DFT results

Crystal, Symmetry, Case, Theory, Remark, Result
adsorbate-free Al(111), -, "band of the bend of CH bonded to two C (the 5th highest in wavenumber of 6 such; 3 modes per cell) at the reacting site after the step RuCp2 → Ru(C5H5)* + C5H5*, 1.1 nm² cell", r2SCAN+rVV10, such values missed their lab check in r2SCAN+rVV10; the product may have lower forms, harmonic wavenumber of the band's lowest mode 838 cm-1; harmonic wavenumber of the band's highest mode 877 cm-1
C1 Ta2, "P-3m1, No. 164", "Zr in solid solution, rich limits set by the pure elements or spontaneous vacancies, ignoring other compounds", optB86b-vdW on r2SCAN geometries, the same calculation in r2SCAN missed its lab check, "equilibrium activation energy of diffusion by Ta vacancies, from its most stable site (Ta-rich) 8.61 eV; equilibrium activation energy of diffusion by Ta vacancies, from its most stable site (C-rich) 7.61 eV"
Ru1 Si1, "Pm-3m, No. 221", "W diffusion via vacancies, on Ru's site, paired with a vacancy of Ru", RPBE on r2SCAN geometries, not checked against measurements; may not be converged with the cell's size, solute-vacancy binding energy (positive if they attract) -0.14 eV
monoclinic HfO2, "P21/c, No. 14", "S–Sr complex (S_O–Sr_Hf), charge -1, spin 1/2, on the O site with 3 Hf at a mean 2.08 Å, about C1 symmetry, nucleus: Sr with 6 O at 2.27 to 2.47 Å and 1 S at 2.92 Å, part of the defect, 2.92 Å from the atom with the most spin", r2SCAN on HSE06 geometries, this charge is never the stable one, quadrupole coupling eQVzz/h of ⁸⁷Sr 67.5 MHz; net spin on the atom (in its Voronoi cell) 0.018 electrons
4-layer GaS with AbbA BccB CbbC BaaB stacking, -, "sites lettered from the bottom, anions in capitals", rev-vdW-DF2, not checked against measurements, lattice constant (fixed at the lone layer's) 3.600 Å; electrostatic potential step (vacuum above minus below) -34.0 mV; out-of-plane 2D polarization (positive upward) -0.301 pC/m
amorphous In-Ga-Zn oxide (In:Ga:Zn = 2:1:2), -, "Zn atom (neighbours O at 1.84, 1.89 and 1.98 Å; nearest metal In at 3.09 Å; 2.76 Å from the defect) at an O vacancy (charge +2; the missing O was bonded to 2 In and 1 Zn; nearest metals In at 2.3 Å, Zn at 2.6 Å, Zn at 2.8 Å, In at 2.9 Å and Zn at 3.2 Å)", HSE06 on r2SCAN geometries, such values missed their lab check; a learned potential made the glass, quadrupole coupling C_Q of ⁶⁷Zn 49.1 MHz; field-gradient asymmetry η 0.71
addition reaction MoOCl4 + H2S → Mo(OH)(SH)Cl4 in the gas phase, -, -, transition-state theory with Eckart tunneling on ωB97M-V//ωB97X-D3(BJ), not checked against measurements; may be far slower at low pressure, "log10 of the reaction probability per collision (100 °C, high-pressure limit) -23.9; log10 of the reaction probability per collision (200 °C, high-pressure limit) -19.8; log10 of the reaction probability per collision (300 °C, high-pressure limit) -17.1; log10 of the reaction probability per collision (400 °C, high-pressure limit) -15.1"
interstitial Zn in amorphous Ta40W35Si25, -, "relaxed from the largest voids, mean over sites", PBEsol on r2SCAN geometries, the same calculation in r2SCAN missed its lab check; a learned potential made the glass; other atoms move most in some hops; some hops don't start from their lowest state; the glass settled further at some sites; single hops understate the barrier to diffusion, barrier of the easiest single hop 1.23 eV; solution energy at the easiest hop's saddle (against bulk Zn) 1.93 eV
TaN(001)/a-Al2O3/TaN(001) stack with 4.8 extra O atoms per nm², -, N atom (bonded to 5 Ta at 2.10 to 2.20 Å; 3.0 Å from the defect's centre; in the electrode's outer plane) at C on O's site (2.1 Å into the amorphous Al2O3 from the electrode's outer plane) in a stack, PBEsol ΔSCF on r2SCAN geometries, "atoms' shifts narrowly missed their lab check; one small model of the interface; the stack has a lower, rebuilt form", core-level N 1s binding-energy shift (relative to the same atom without the defect) -0.38 eV; initial-state part of the N 1s shift (relative to the same atom without the defect) -0.37 eV; final-state (screening) part of the N 1s shift (relative to the same atom without the defect) -0.01 eV
amorphous InGaZnO4, -, "Ga atom (bonded to 5 O; to 4 O without the defect; 2.59 Å from the defect) at interstitial H (charge +1; as a hydroxyl; nearest metals Zn at 2.6 Å, In at 2.6 Å, Ga at 2.6 Å, In at 2.7 Å and Zn at 2.8 Å)", r²SCAN, such values missed their lab check; a learned potential made the glass; includes a lasting rearrangement of the glass, quadrupole coupling C_Q of ⁷¹Ga -15.3 MHz; field-gradient asymmetry η 0.23
bare Rh(111) substrate, -, "ordered monolayer of the alcohol C8H18O (R-OH → RO* + ½ H2, R = octyl), 5.36 molecules per nm², 1 per cell", rev-vdW-DF2, not checked against measurements, "reaction energy per molecule (from the uncoated surface and the gas, negative if favourable) -0.80 eV; reaction energy per area (from the uncoated surface and the gas, negative if favourable) -4.3 eV/nm²; work function of the uncoated surface 5.46 eV"
a-SiO2 with 4.1 surface OH sites per nm², -, "gain peak (mostly the antisymmetric deformation of CH3 bonded to C) in the infrared difference spectrum (after less before, reacting groups only, field normal to the surface, 20 cm-1 line width) of the step O-H* + O-Si(nPr)Cl2* → (O)2Si(nPr)Cl* + HCl (earlier: Si(nPr)Cl3 binds at O-H and loses Cl as HCl), 1.5 nm² cell", r2SCAN+rVV10, "such values missed their lab check in r2SCAN+rVV10; one small patch, and a learned potential made the glass; the product may have lower forms", harmonic wavenumber 1495 cm-1